Calculated properties

GeSe in Imm2, No. 44 by r2SCAN+rVV10 → ΔE(VB1–VB2) 0.55 eV
cesium lithium cadmium fluoride (CsLi₂Cd₂F₇) in Imm2, No. 44 by r2SCAN → ΔE(VB1–VB2) 0.00 eV
radium lanthanum palladium oxide (RaLa₂PdO₅) in P4/mbm, No. 127 by r2SCAN → ΔE(VB1–VB2) 0.00 eV
antifluorite Li2Se in Fm-3m by r2SCAN → ΔE(VB1–VB2) 0.00 eV
K3Ho2YO6 in C2/m by r2SCAN → ΔE(VB1–VB2) 0.00 eV
laurionite-type Ba(OH)I by r2SCAN+rVV10 → ΔE(VB1–VB2) 0.00 eV
In₂ZrBr₂Cl₄ in C2/m, No. 12 by r2SCAN+rVV10 → ΔE(VB1–VB2) 0.31 eV
RbLi2SbS4 in I-42m by r2SCAN+rVV10 → ΔE(VB1–VB2) 0.00 eV
Mg2ZnTe3 in Cc by r2SCAN+rVV10 → ΔE(VB1–VB2) 0.00 eV
barium yttrium gold telluride (BaYAuTe₃) in Cmcm, No. 63 by r2SCAN+rVV10 → ΔE(VB1–VB2) 0.08 eV
TbHI₂ in R3m, No. 160 by r2SCAN+rVV10 → ΔE(VB1–VB2) 0.38 eV
C₁₉H₁₄N₂O₃ in P-1, No. 2 by r2SCAN+rVV10 → ΔE(VB1–VB2) 0.00 eV